Simulation summary

r2SCAN meta-GGA run on Al5N2PSbAs (space group Cm, No. 8) (remark: doubtful: the cell and its end members may not have kept one structure) finished: energy of mixing ΔE_mix (reference states: Al5N2PAs2 and Al5N2PSb2, both in space group Imm2) = 21.64 meV per atom